Computed values

Task: estimate the rVV10 result for VSnS4 (#13).
Answer: energy of formation -0.66 eV per atom